First-principles data

r2SCAN+rVV10 gives the reaction OH* + MeSO3H → O3SMe* + H2O (surface group's replacement) on hydroxylated MgO(111) with 13.1 bridging OH groups nm⁻² (0.91 nm² cell) a d(Mg-O) of the new bond, product of 2.23 Å.